Computed values

[RPBE//rev-vdW-DF2] the reaction CO* → C* + O* on Si-terminated NiSi2(111) precovered with 15.6 Si per nm², 1.15 nm² cell (remark: not checked against measurements; the surface itself rearranges; an adsorbed state may be short-lived): reaction energy (each species adsorbed separately) = 0.33 eV
[rev-vdW-DF2] dissociation of adsorbed CH₃C(CH₃)NCCH₂ into adsorbed CH₃CCH₃ and CH₂CN on Al/Cu-terminated η2-CuAl(001) (axis setting b < c < a) (remark: not checked against measurements): reaction energy (each species adsorbed separately) = -0.25 eV